First-principles data

B2NSb (P-6m2) | rev-vdW-DF2 | ΔE_f 1.53 eV per atom
alpha-cristobalite SiO2 (P41212) | GGA-PBEsol (remark: doubtful: it includes the strain energy of another functional's geometry) | ΔE_f -2.86 eV per atom [experimental value: formation enthalpy = -909.5 kJ/mol (α-cristobalite, 298 K)]
tistarite (Ti₂O₃) | SevenNet-l3i5 (machine-learned potential) | ΔE_f -2.91 eV per atom [experimental value: formation enthalpy = -1518 kJ/mol]
Ga₃ScB₂N₆ (P3m1) | rev-vdW-DF2 | ΔE_f -0.14 eV per atom
Pb₂Si₃C₃Sn₂ (R3m) | DFT-LDA | ΔE_f 0.35 eV per atom
Hf₃CN (R3̄) | PET-OMat-S (machine-learned potential) | ΔE_f -1.11 eV per atom
In₃Al₄P₃As₄ (R3m) | DFT-LDA (remark: doubtful: it includes the strain energy of another functional's geometry) | ΔE_f -0.37 eV per atom
In5P4Sb (I-4) | MACE-MPA-0 (machine-learned potential) | ΔE_f -0.20 eV per atom
ordered Ge₀.₈Sn₀.₂ (I4̄m2) | r²SCAN | ΔE_f 0.04 eV per atom
ordered SnS₁.₅Te₀.₅ (P3m1) | PET-OMAD-S (machine-learned potential) (remark: doubtful: it includes the strain energy of another functional's geometry) | ΔE_f -0.31 eV per atom
PbH₄ (Cmcm) | GGA-PBEsol | ΔE_f 0.15 eV per atom
Mo₂ZrN₃ (P6̄m2) | PET-MAD-S 1.6 (machine-learned potential) | ΔE_f -0.80 eV per atom
PdAuSn₈ (C222) | PET-OMat-S (machine-learned potential) | ΔE_f -0.17 eV per atom
Ru3ZnN (Pm-3m) | GGA-PBE | ΔE_f 0.14 eV per atom
Sb2AlFeO6 (Pmm2) | GGA-PBEsol (remark: not the ground state) | ΔE_f -1.68 eV per atom
ordered W₀.₅Mo₀.₅N (P3m1) | PET-MAD-S 1.6 (machine-learned potential) | ΔE_f -0.40 eV per atom